Computed values

LuSbO4 (P2/c) by r2SCAN meta-GGA => shallow-donor binding energy in the hydrogenic effective-mass approximation 37.92 meV, hydrogenic donor radius 13.5 angstrom, static permittivity ε_s in the screened Coulomb potential of a point charge 14.0
rhombohedral magnesium orthotellurate (Mg3TeO6) (R-3) by r2SCAN meta-GGA => shallow-donor binding energy in the hydrogenic effective-mass approximation 111.64 meV, hydrogenic donor radius 7.5 angstrom, static permittivity ε_s in the screened Coulomb potential of a point charge 8.7
trigonal Cl3Hg3P (P-3m1) by r²SCAN+rVV10 => shallow-donor binding energy in the hydrogenic effective-mass approximation 18.79 meV, hydrogenic donor radius 22.5 angstrom, static permittivity ε_s in the screened Coulomb potential of a point charge 17.7
ilmenite potassium metaantimonate by r2SCAN meta-GGA => shallow-donor binding energy in the hydrogenic effective-mass approximation 181.31 meV, hydrogenic donor radius 6.0 angstrom, static permittivity ε_s in the screened Coulomb potential of a point charge 7.0
orthorhombic InLiO3Zn (Imm2) by r2SCAN meta-GGA => shallow-donor binding energy in the hydrogenic effective-mass approximation 9.92 meV, hydrogenic donor radius 34.3 angstrom, static permittivity ε_s in the screened Coulomb potential of a point charge 21.2